Calculated properties

- 8-formula-unit perovskite BaTiO3 supercell with 2 K for Ba and 2 Ta for Ti, single stress-free SQS cell, Cm: PBEsol (remark: not checked against measurements) frequency of the lowest optical mode at Γ in the 40-atom cell without LO-TO splitting 96 cm^-1, highest Γ-point optical phonon frequency (40-atom cell, without LO-TO splitting) 849 cm^-1
- 2 Ga_Mg + 2 Li_Mg in 16-formula-unit rock-salt MgO, lowest-energy configuration in the search, zero-stress geometry, symmetry P4/mmm: PBEsol (remark: not checked against measurements) frequency of the lowest optical mode at Γ in the 32-atom cell without LO-TO splitting 168 cm^-1, highest Γ-point optical phonon frequency (32-atom cell, without LO-TO splitting) 594 cm^-1
- (110) BaTiO3/CaTiO3 perovskite SL, 1 then 1 cation planes, unstressed, s.g. Amm2: PBEsol (remark: not checked against measurements; functionals give different forms of the perovskite cell) frequency of the lowest optical mode at Γ in the 40-atom cell without LO-TO splitting 74 cm^-1, highest Γ-point optical phonon frequency (40-atom cell, without LO-TO splitting) 809 cm^-1
- B_Mg + V_Mg co-doped rocksalt MgO (4 and 2 per 16 f.u.), most stable configuration found, cell and ions fully relaxed, Cm symmetry: PBEsol (remark: not checked against measurements; the rock-salt cell is partly reconstructed) frequency of the lowest optical mode at Γ in the 30-atom cell without LO-TO splitting 149 cm^-1, highest Γ-point optical phonon frequency (30-atom cell, without LO-TO splitting) 1358 cm^-1
- anatase-type TiO2 with Ti-site co-doping by 1 In and 1 Sb per 16 formula units, most stable arrangement identified, P1 cell fully relaxed at 0 GPa: PBEsol (remark: not checked against measurements) frequency of the lowest optical mode at Γ in the 48-atom cell without LO-TO splitting 57 cm^-1, highest Γ-point optical phonon frequency (48-atom cell, without LO-TO splitting) 823 cm^-1
- rutile TiO2 supercell (16 formula units) with 1 Sc and 1 P substituting for Ti atoms, most stable configuration found, cell and ions fully relaxed, Cm symmetry: PBEsol (remark: not checked against measurements) frequency of the lowest optical mode at Γ in the 48-atom cell without LO-TO splitting 65 cm^-1, highest Γ-point optical phonon frequency (48-atom cell, without LO-TO splitting) 804 cm^-1
- perovskite BaTiO3 with 4 Na for Ba and 4 Nb for Ti in 8 formula units, one quasi-random cell, stress-free, space group Cc: PBEsol (remark: not checked against measurements) frequency of the lowest optical mode at Γ in the 40-atom cell without LO-TO splitting 69 cm^-1, highest Γ-point optical phonon frequency (40-atom cell, without LO-TO splitting) 871 cm^-1
- (001) TiO2/ZrO2 SL (anatase), (m, n) = (2, 1) cation layers, stress σ = 0, space group C2/c: PBEsol (remark: not checked against measurements) frequency of the lowest optical mode at Γ in the 36-atom cell without LO-TO splitting 35 cm^-1, highest Γ-point optical phonon frequency (36-atom cell, without LO-TO splitting) 835 cm^-1